Calculated properties

Task: estimate the HSE06 + one-dimensional multiphonon theory result for the cobalt interstitial in monoclinic HfO$_{2}$ (net magnetization 1 μB (q = -2), 0 μB (q = -3)) (remark: one charge is never the lowest (negative U); may be a broken-symmetry spin state; other routes probably dominate; such values missed their lab check badly, and real capture can be far faster).
Answer: electron capture cross-section σ$_{n}$ at 300 K via direct multiphonon emission, defect charge q = -2 before capture 4.4e-22 cm², electron capture cross-section σ$_{n}$ at 150 K via direct multiphonon emission, defect charge q = -2 before capture 7.1e-24 cm², electron capture cross-section σ$_{n}$ at 450 K via direct multiphonon emission, defect charge q = -2 before capture 3e-21 cm², C$_{n}$ (300 K, direct multiphonon capture, defect charge q = -2 before capture) 4.1e-15 cm³/s and activation energy of the electron capture cross-section near 300 K, charge state -2 0.14 eV